Computed values

Q: What does DFT-PBE give for monoclinic Cu2NiSn (Pm, no. 6) (under uniaxial strain of -0.5% in the [100] direction)?
A: The DOS within ~0.2 eV of E_F is 0.489 states/eV per atom.

Q: What does PBE+D3(BJ) give for hexagonal SnSSe (P6_3mc, no. 186)?
A: The DOS within ~0.2 eV of E_F is 0.384 states/eV per atom.